The initial uptake of Mo(CO)6 with no inhibitor on bare Mo(110) versus α-cristobalite SiO2(101) with 4.9 Cl per nm² (precursor at 10 Pa) was studied in transition-state theory on optB88-vdW//r2SCAN+rVV10 (no better than guessing on published processes) (remark: r2SCAN+rVV10 missed its lab check on sticking probabilities; first steps on ideal surfaces, not a film's selectivity; this approach missed its lab check on selectivity; uptake on Mo(110) may be too high), where its log10 of the uptake rate on Mo(110) over that on chlorinated cristobalite (150 °C) equals 14.1, its log10 of the uptake rate on Mo(110) over that on chlorinated cristobalite (250 °C) equals 12.0 and its log10 of the uptake rate on Mo(110) over that on chlorinated cristobalite (350 °C) equals 10.5.